N_O in a-InGaZnO₄ (at an O site originally bonded to Ga at 1.93 Å, Zn at 1.95 Å, Ga at 1.97 Å) was studied in HISS (remark: a learned potential made the glass; not checked against measurements, and a related check on crystals missed; a single hole may be bound too weakly; one site in one model; includes a lasting rearrangement of the glass), where its (+/0) level's depth below the conduction band minimum equals 1.36 eV and its (+/0) level relative to the valence band maximum equals 2.19 eV.